Simulation summary

HSE06-D3(BJ)//r²SCAN+rVV10 gives MoCl5 adsorbed on a full inhibitor layer of (3-aminopropyl)triethoxysilane (bound by APTES + H* → SiC7H18NO2* + C2H6O; 1.4 per nm²), less one molecule per cell, on amorphous SiO2 with 4.1 OH per 100 Å² of surface (1.45 nm² cell) (remark: not checked against measurements; one patch of a glass that a learned potential made; the slab has a lower form) a molecular adsorption energy (negative if bound) of -1.51 eV.